compound  symmetry  system  functional  remark  result
lithium peroxide  P-62m  conduction-band electrons  r²SCAN+SOC  -  absolute Seebeck coefficient S(T = 600 K) at doping level N = 1e+18 cm⁻³ -768 uV/K; absolute Seebeck coefficient S(T = 600 K) at doping level N = 1e+19 cm⁻³ -569 uV/K; absolute Seebeck coefficient S(T = 600 K) at doping level N = 1e+20 cm⁻³ -373 uV/K; absolute Seebeck coefficient S(T = 600 K) at doping level N = 1e+21 cm⁻³ -190 uV/K
wurtzite CdTe  P63mc  electrons  r²SCAN+SOC  -  absolute Seebeck coefficient S(T = 600 K) at doping level N = 1e+18 cm⁻³ -287 uV/K; absolute Seebeck coefficient S(T = 600 K) at doping level N = 1e+19 cm⁻³ -121 uV/K
Sn(AsO4)F  Pnma  conduction-band electrons  r²SCAN+SOC  -  absolute Seebeck coefficient S(T = 600 K) at doping level N = 1e+18 cm⁻³ -460 uV/K; absolute Seebeck coefficient S(T = 600 K) at doping level N = 1e+19 cm⁻³ -266 uV/K; absolute Seebeck coefficient S(T = 600 K) at doping level N = 1e+20 cm⁻³ -101 uV/K
potassium lead fluoride (K4PbF6)  R-3c  holes  HSE06+SOC  The holes are so heavy that they may hop rather than move in bands, which the calculation assumes  absolute Seebeck coefficient S(T = 600 K) at doping level N = 1e+18 cm⁻³ 796 uV/K; absolute Seebeck coefficient S(T = 600 K) at doping level N = 1e+19 cm⁻³ 598 uV/K; absolute Seebeck coefficient S(T = 600 K) at doping level N = 1e+20 cm⁻³ 399 uV/K; absolute Seebeck coefficient S(T = 600 K) at doping level N = 1e+21 cm⁻³ 199 uV/K
WMoTe4  Cmm2  holes  r²SCAN+SOC  The undoped crystal's own electrons and holes change the coefficient by 10 μV/K or more up to 10¹⁹ per cm³ at 900 K, and the second set's often at heavier doping and lower temperature too. Those values hang on the gap, and on giving electrons and holes the same relaxation time. r2SCAN usually makes a gap too narrow. HSE06 gives these bands a gap of 1.07 eV  absolute Seebeck coefficient S(T = 600 K) at doping level N = 1e+18 cm⁻³ 610 uV/K; absolute Seebeck coefficient S(T = 600 K) at doping level N = 1e+19 cm⁻³ 415 uV/K; absolute Seebeck coefficient S(T = 600 K) at doping level N = 1e+20 cm⁻³ 226 uV/K; absolute Seebeck coefficient S(T = 600 K) at doping level N = 1e+21 cm⁻³ 88 uV/K
HgGa4As4Se  R3m  holes  r²SCAN+SOC  The undoped crystal's own electrons and holes change the coefficient by 10 μV/K or more up to 10¹⁸ per cm³ at 600 K and up to 10¹⁹ at 900 K, and the second set's often at heavier doping and lower temperature too. Those values, of which some even have their sign reversed, hang on the gap, and on giving electrons and holes the same relaxation time. r2SCAN usually makes a gap too narrow. HSE06 gives these bands a gap of 0.90 eV  absolute Seebeck coefficient S(T = 600 K) at doping level N = 1e+18 cm⁻³ 481 uV/K; absolute Seebeck coefficient S(T = 600 K) at doping level N = 1e+19 cm⁻³ 320 uV/K; absolute Seebeck coefficient S(T = 600 K) at doping level N = 1e+20 cm⁻³ 160 uV/K; absolute Seebeck coefficient S(T = 600 K) at doping level N = 1e+21 cm⁻³ 65 uV/K
C16H20FeN14S2  P-1  holes  HSE06+SOC  The holes are so heavy that they may hop rather than move in bands, which the calculation assumes  absolute Seebeck coefficient S(T = 600 K) at doping level N = 1e+18 cm⁻³ 758 uV/K; absolute Seebeck coefficient S(T = 600 K) at doping level N = 1e+19 cm⁻³ 559 uV/K; absolute Seebeck coefficient S(T = 600 K) at doping level N = 1e+20 cm⁻³ 360 uV/K; absolute Seebeck coefficient S(T = 600 K) at doping level N = 1e+21 cm⁻³ 156 uV/K
Ag2In2SiS6  Cc  conduction-band electrons  HSE06+SOC  -  absolute Seebeck coefficient S(T = 600 K) at doping level N = 1e+18 cm⁻³ -408 uV/K; absolute Seebeck coefficient S(T = 600 K) at doping level N = 1e+19 cm⁻³ -218 uV/K; absolute Seebeck coefficient S(T = 600 K) at doping level N = 1e+20 cm⁻³ -75 uV/K
PbS2  Pa-3  holes  r²SCAN+SOC  The undoped crystal's own electrons and holes change the coefficient by 10 μV/K or more up to 10¹⁹ per cm³ at 900 K, and the second set's often at heavier doping and lower temperature too. Those values hang on the gap, and on giving electrons and holes the same relaxation time. r2SCAN usually makes a gap too narrow. HSE06 gives these bands a gap of 1.00 eV  absolute Seebeck coefficient S(T = 600 K) at doping level N = 1e+18 cm⁻³ 509 uV/K; absolute Seebeck coefficient S(T = 600 K) at doping level N = 1e+19 cm⁻³ 319 uV/K; absolute Seebeck coefficient S(T = 600 K) at doping level N = 1e+20 cm⁻³ 146 uV/K; absolute Seebeck coefficient S(T = 600 K) at doping level N = 1e+21 cm⁻³ 48 uV/K
L12 HoAl3  -  conduction-band electrons  r²SCAN+SOC  The undoped crystal's own electrons and holes change the coefficient by 10 μV/K or more up to 10²¹ per cm³ at 300 K, up to 10²¹ at 600 K and up to 10²¹ at 900 K, and the second set's often at heavier doping and lower temperature too. Those values hang on the overlap, and on giving electrons and holes the same relaxation time. r2SCAN can close a real gap. In the DFT code and without spin-orbit coupling, HSE06 gives these bands no gap  absolute Seebeck coefficient S(T = 600 K) at doping level N = 1e+18 cm⁻³ 0 uV/K; absolute Seebeck coefficient S(T = 600 K) at doping level N = 1e+19 cm⁻³ 0 uV/K; absolute Seebeck coefficient S(T = 600 K) at doping level N = 1e+20 cm⁻³ 0 uV/K; absolute Seebeck coefficient S(T = 600 K) at doping level N = 1e+21 cm⁻³ 0 uV/K
Bi2SiO5  C2/c  holes  HSE06+SOC  The holes are so heavy that they may hop rather than move in bands, which the calculation assumes  absolute Seebeck coefficient S(T = 600 K) at doping level N = 1e+18 cm⁻³ 796 uV/K; absolute Seebeck coefficient S(T = 600 K) at doping level N = 1e+19 cm⁻³ 598 uV/K; absolute Seebeck coefficient S(T = 600 K) at doping level N = 1e+20 cm⁻³ 399 uV/K; absolute Seebeck coefficient S(T = 600 K) at doping level N = 1e+21 cm⁻³ 200 uV/K
barium strontium zinc arsenide (BaSrZnAs2)  Cmc2_1  holes  r²SCAN+SOC  The undoped crystal's own electrons and holes change the coefficient by 10 μV/K or more up to 10¹⁸ per cm³ at 900 K, and the second set's often at heavier doping and lower temperature too. Those values hang on the gap, and on giving electrons and holes the same relaxation time. r2SCAN usually makes a gap too narrow. HSE06 gives these bands a gap of 1.08 eV  absolute Seebeck coefficient S(T = 600 K) at doping level N = 1e+18 cm⁻³ 532 uV/K; absolute Seebeck coefficient S(T = 600 K) at doping level N = 1e+19 cm⁻³ 338 uV/K; absolute Seebeck coefficient S(T = 600 K) at doping level N = 1e+20 cm⁻³ 175 uV/K; absolute Seebeck coefficient S(T = 600 K) at doping level N = 1e+21 cm⁻³ 69 uV/K
magnesium zinc oxide (MgZn2O3)  Imm2  conduction-band electrons  r²SCAN+SOC  -  absolute Seebeck coefficient S(T = 600 K) at doping level N = 1e+18 cm⁻³ -417 uV/K; absolute Seebeck coefficient S(T = 600 K) at doping level N = 1e+19 cm⁻³ -226 uV/K; absolute Seebeck coefficient S(T = 600 K) at doping level N = 1e+20 cm⁻³ -78 uV/K
strontium calcium platinum oxide (Sr3CaPtO6)  R-3c  conduction-band electrons  HSE06+SOC  -  absolute Seebeck coefficient S(T = 600 K) at doping level N = 1e+18 cm⁻³ -826 uV/K; absolute Seebeck coefficient S(T = 600 K) at doping level N = 1e+19 cm⁻³ -627 uV/K; absolute Seebeck coefficient S(T = 600 K) at doping level N = 1e+20 cm⁻³ -429 uV/K; absolute Seebeck coefficient S(T = 600 K) at doping level N = 1e+21 cm⁻³ -230 uV/K
barium hexafluorophosphate  P-4m2  holes  HSE06+SOC  The holes are so heavy that they may hop rather than move in bands, which the calculation assumes  absolute Seebeck coefficient S(T = 600 K) at doping level N = 1e+18 cm⁻³ 854 uV/K; absolute Seebeck coefficient S(T = 600 K) at doping level N = 1e+19 cm⁻³ 656 uV/K; absolute Seebeck coefficient S(T = 600 K) at doping level N = 1e+20 cm⁻³ 457 uV/K; absolute Seebeck coefficient S(T = 600 K) at doping level N = 1e+21 cm⁻³ 257 uV/K
Cd4TeSe2S  I-42m  conduction-band electrons  HSE06+SOC  -  absolute Seebeck coefficient S(T = 600 K) at doping level N = 1e+18 cm⁻³ -316 uV/K; absolute Seebeck coefficient S(T = 600 K) at doping level N = 1e+19 cm⁻³ -140 uV/K; absolute Seebeck coefficient S(T = 600 K) at doping level N = 1e+20 cm⁻³ -43 uV/K
zinc iridium sulfide (ZnIr2S4)  Fd-3m  conduction-band electrons  HSE06+SOC  -  absolute Seebeck coefficient S(T = 600 K) at doping level N = 1e+18 cm⁻³ -677 uV/K; absolute Seebeck coefficient S(T = 600 K) at doping level N = 1e+19 cm⁻³ -479 uV/K; absolute Seebeck coefficient S(T = 600 K) at doping level N = 1e+20 cm⁻³ -288 uV/K; absolute Seebeck coefficient S(T = 600 K) at doping level N = 1e+21 cm⁻³ -130 uV/K
strontium cadmium uranium oxide (Sr2CdUO6)  P2_1/c  holes  r²SCAN+SOC  -  absolute Seebeck coefficient S(T = 600 K) at doping level N = 1e+18 cm⁻³ 759 uV/K; absolute Seebeck coefficient S(T = 600 K) at doping level N = 1e+19 cm⁻³ 561 uV/K; absolute Seebeck coefficient S(T = 600 K) at doping level N = 1e+20 cm⁻³ 364 uV/K; absolute Seebeck coefficient S(T = 600 K) at doping level N = 1e+21 cm⁻³ 174 uV/K
AgZr2(PO4)3  R-3c  holes  HSE06+SOC  -  absolute Seebeck coefficient S(T = 600 K) at doping level N = 1e+18 cm⁻³ 776 uV/K; absolute Seebeck coefficient S(T = 600 K) at doping level N = 1e+19 cm⁻³ 577 uV/K; absolute Seebeck coefficient S(T = 600 K) at doping level N = 1e+20 cm⁻³ 380 uV/K; absolute Seebeck coefficient S(T = 600 K) at doping level N = 1e+21 cm⁻³ 186 uV/K
double perovskite barium calcium tungstate  Fm-3m  conduction-band electrons  r²SCAN+SOC  -  absolute Seebeck coefficient S(T = 600 K) at doping level N = 1e+18 cm⁻³ -697 uV/K; absolute Seebeck coefficient S(T = 600 K) at doping level N = 1e+19 cm⁻³ -499 uV/K; absolute Seebeck coefficient S(T = 600 K) at doping level N = 1e+20 cm⁻³ -304 uV/K; absolute Seebeck coefficient S(T = 600 K) at doping level N = 1e+21 cm⁻³ -131 uV/K
zirconium oxysulfide  P2_13  conduction-band electrons  HSE06+SOC  -  absolute Seebeck coefficient S(T = 600 K) at doping level N = 1e+18 cm⁻³ -734 uV/K; absolute Seebeck coefficient S(T = 600 K) at doping level N = 1e+19 cm⁻³ -536 uV/K; absolute Seebeck coefficient S(T = 600 K) at doping level N = 1e+20 cm⁻³ -339 uV/K; absolute Seebeck coefficient S(T = 600 K) at doping level N = 1e+21 cm⁻³ -149 uV/K
YScGe2O7  C2  holes  HSE06+SOC  -  absolute Seebeck coefficient S(T = 600 K) at doping level N = 1e+18 cm⁻³ 749 uV/K; absolute Seebeck coefficient S(T = 600 K) at doping level N = 1e+19 cm⁻³ 551 uV/K; absolute Seebeck coefficient S(T = 600 K) at doping level N = 1e+20 cm⁻³ 354 uV/K; absolute Seebeck coefficient S(T = 600 K) at doping level N = 1e+21 cm⁻³ 170 uV/K
15R-zinc sulfide  R3m  holes  HSE06+SOC  -  absolute Seebeck coefficient S(T = 600 K) at doping level N = 1e+18 cm⁻³ 652 uV/K; absolute Seebeck coefficient S(T = 600 K) at doping level N = 1e+19 cm⁻³ 454 uV/K; absolute Seebeck coefficient S(T = 600 K) at doping level N = 1e+20 cm⁻³ 263 uV/K; absolute Seebeck coefficient S(T = 600 K) at doping level N = 1e+21 cm⁻³ 108 uV/K
ZrPdSn  F-43m  holes  HSE06+SOC  -  absolute Seebeck coefficient S(T = 600 K) at doping level N = 1e+18 cm⁻³ 484 uV/K; absolute Seebeck coefficient S(T = 600 K) at doping level N = 1e+19 cm⁻³ 455 uV/K; absolute Seebeck coefficient S(T = 600 K) at doping level N = 1e+20 cm⁻³ 265 uV/K; absolute Seebeck coefficient S(T = 600 K) at doping level N = 1e+21 cm⁻³ 104 uV/K
Zr2SeS3  Pmn2_1  holes  r²SCAN+SOC  The undoped crystal's own electrons and holes change the coefficient by 10 μV/K or more up to 10¹⁸ per cm³ at 900 K, and the second set's often at heavier doping and lower temperature too. Those values hang on the gap, and on giving electrons and holes the same relaxation time. r2SCAN usually makes a gap too narrow. HSE06 gives these bands a gap of 1.45 eV  absolute Seebeck coefficient S(T = 600 K) at doping level N = 1e+18 cm⁻³ 643 uV/K; absolute Seebeck coefficient S(T = 600 K) at doping level N = 1e+19 cm⁻³ 445 uV/K; absolute Seebeck coefficient S(T = 600 K) at doping level N = 1e+20 cm⁻³ 256 uV/K; absolute Seebeck coefficient S(T = 600 K) at doping level N = 1e+21 cm⁻³ 92 uV/K
Be2Si2AsP3  C2  conduction-band electrons  r²SCAN+SOC  -  absolute Seebeck coefficient S(T = 600 K) at doping level N = 1e+18 cm⁻³ -525 uV/K; absolute Seebeck coefficient S(T = 600 K) at doping level N = 1e+19 cm⁻³ -332 uV/K; absolute Seebeck coefficient S(T = 600 K) at doping level N = 1e+20 cm⁻³ -172 uV/K; absolute Seebeck coefficient S(T = 600 K) at doping level N = 1e+21 cm⁻³ -72 uV/K
barium magnesium platinum oxide (Ba3MgPtO6)  R-3c  holes  HSE06+SOC  The holes are so heavy that they may hop rather than move in bands, which the calculation assumes  absolute Seebeck coefficient S(T = 600 K) at doping level N = 1e+18 cm⁻³ 772 uV/K; absolute Seebeck coefficient S(T = 600 K) at doping level N = 1e+19 cm⁻³ 573 uV/K; absolute Seebeck coefficient S(T = 600 K) at doping level N = 1e+20 cm⁻³ 375 uV/K; absolute Seebeck coefficient S(T = 600 K) at doping level N = 1e+21 cm⁻³ 172 uV/K
cesium palladium sulfide (Cs2Pd3S4)  Fmmm  holes  r²SCAN+SOC  The undoped crystal's own electrons and holes change the coefficient by 10 μV/K or more up to 10¹⁸ per cm³ at 900 K, and the second set's often at heavier doping and lower temperature too. Those values hang on the gap, and on giving electrons and holes the same relaxation time. r2SCAN usually makes a gap too narrow. HSE06 gives these bands a gap of 2.35 eV  absolute Seebeck coefficient S(T = 600 K) at doping level N = 1e+18 cm⁻³ 769 uV/K; absolute Seebeck coefficient S(T = 600 K) at doping level N = 1e+19 cm⁻³ 571 uV/K; absolute Seebeck coefficient S(T = 600 K) at doping level N = 1e+20 cm⁻³ 374 uV/K; absolute Seebeck coefficient S(T = 600 K) at doping level N = 1e+21 cm⁻³ 186 uV/K
Al4B6O15  R3  holes  r²SCAN+SOC  -  absolute Seebeck coefficient S(T = 600 K) at doping level N = 1e+18 cm⁻³ 775 uV/K; absolute Seebeck coefficient S(T = 600 K) at doping level N = 1e+19 cm⁻³ 577 uV/K; absolute Seebeck coefficient S(T = 600 K) at doping level N = 1e+20 cm⁻³ 378 uV/K; absolute Seebeck coefficient S(T = 600 K) at doping level N = 1e+21 cm⁻³ 176 uV/K
Y6SeO12  R-3  conduction-band electrons  r²SCAN+SOC  -  absolute Seebeck coefficient S(T = 600 K) at doping level N = 1e+18 cm⁻³ -599 uV/K; absolute Seebeck coefficient S(T = 600 K) at doping level N = 1e+19 cm⁻³ -402 uV/K; absolute Seebeck coefficient S(T = 600 K) at doping level N = 1e+20 cm⁻³ -213 uV/K; absolute Seebeck coefficient S(T = 600 K) at doping level N = 1e+21 cm⁻³ -74 uV/K
thulium palladium arsenide (TmPdAs)  Pnma  holes  r²SCAN+SOC  The undoped crystal's own electrons and holes change the coefficient by 10 μV/K or more up to 10¹⁹ per cm³ at 300 K, up to 10²⁰ at 600 K and up to 10²⁰ at 900 K, and the second set's often at heavier doping and lower temperature too. Those values, of which some even have their sign reversed, hang on the gap, and on giving electrons and holes the same relaxation time. r2SCAN usually makes a gap too narrow. In the DFT code and without spin-orbit coupling, HSE06 gives these bands no gap  absolute Seebeck coefficient S(T = 600 K) at doping level N = 1e+18 cm⁻³ -7 uV/K; absolute Seebeck coefficient S(T = 600 K) at doping level N = 1e+19 cm⁻³ 12 uV/K; absolute Seebeck coefficient S(T = 600 K) at doping level N = 1e+20 cm⁻³ 73 uV/K
CuInZrSe2S  Cmcm  holes  HSE06+SOC  -  absolute Seebeck coefficient S(T = 600 K) at doping level N = 1e+18 cm⁻³ 536 uV/K; absolute Seebeck coefficient S(T = 600 K) at doping level N = 1e+19 cm⁻³ 344 uV/K; absolute Seebeck coefficient S(T = 600 K) at doping level N = 1e+20 cm⁻³ 175 uV/K; absolute Seebeck coefficient S(T = 600 K) at doping level N = 1e+21 cm⁻³ 47 uV/K